Computed values

We ran r2SCAN on Al<sub>2</sub>ScN<sub>3</sub> (P-6m2) (uniaxial strain ε = +1.5% along [1-100]) and found that its lowest optical phonon at the zone centre (negative if imaginary) is 155.2 cm⁻¹.
We ran SevenNet-l3i5 (machine-learned potential) on CdCu<sub>2</sub>GeSe<sub>2</sub>Te<sub>2</sub> (C2) and found that its bulk modulus is 53 GPa.
When CuAgLaSc (F-43m) is calculated with r2SCAN+SOC, the density of states within about 0.2 eV of the Fermi level is 0.768 states/eV per atom.
When W<sub>2</sub>TiO<sub>8</sub> (C2/m) is calculated with LDA, the mean electron mass is 1.01 m_e.
When CaBa<sub>2</sub>Se<sub>3</sub> (P-3m1) (at the lattice parameters of Ba<sub>2</sub>CaTe<sub>3</sub>) is calculated with LDA, the theoretical smallest direct gap is 2.185 eV.
When TaSi7C2Ge6 (Imm2) is calculated with PBEsol, the energy of formation is 0.46 eV/atom.
We ran PBEsol on SnEuSeTe (R-3m) and found that its net moment is 1.75 μB/atom.
We ran r2SCAN on ordered In<sub>0.2</sub>Ga<sub>0.8</sub>As<sub>0.4</sub>Sb<sub>0.6</sub> (Imm2) (ε<sub>biax</sub> = +2% in the (001) plane, all other strains zero) (remark: without LO-TO splitting) and found that its top optical phonon is 236 cm-1.